Calculated properties

orthorhombic Ba4SeTe3 (Cmmm) was studied in DFT-PBEsol, where its Debye characteristic temperature from elastic data equals 183.7 K.
CdSc2In (C2/m) was studied in DFT (r2SCAN), where its Debye characteristic temperature from elastic data equals 282.2 K.
monoclinic Ag2Pt4Se5S (Cm) was studied in DFT (r2SCAN), where its Debye characteristic temperature from elastic data equals 184.2 K.
Within SevenNet-0 (machine-learned potential), monoclinic Sr3STeSe (P2/m) is found to have a Debye characteristic temperature from elastic data of 226.6 K.
orthorhombic NiRu3Zr2Si2Ge (Amm2) was studied in DFT (r2SCAN), where its Debye characteristic temperature from elastic data equals 399.4 K.
tetragonal Ge5C3 (I-42m) was studied in PET-OMAD-S+D3(BJ) (machine-learned potential), where its Debye characteristic temperature from elastic data equals 565.0 K.
trigonal Pb2SrTe3 (P-3m1) was studied in SOGGA, where its Debye characteristic temperature from elastic data equals 185.4 K.
Within DFT-PBEsol, Mn2IrAl (F-43m) (remark: doubtful) is found to have a Debye characteristic temperature from elastic data of 465.0 K.